Task: estimate the r2SCAN result for ZrPS (space group No. 71).
Answer: electric field gradient (EFG) Vzz at sulfur nuclei 1.12 ×10²¹ V/m², ηQ(S) 0.90, size of the S NMR quadrupolar coupling CQ 1.89 MHz and highest-frequency S NQR line 1.06 MHz

Q: What does r2SCAN give for SnSO4 (space group No. 14)?
A: The average Bader charge of Sn is 1.58 e, the average Bader charge of S is 4.07 e and the average Bader charge of O is -1.41 e.